DFT (r2SCAN) gives the (11-20) surface of Zr2TiVN4 [R3m] (4.6 Å film) a DOS near E_F (about ±0.2 eV) of 0.588 states/eV per atom.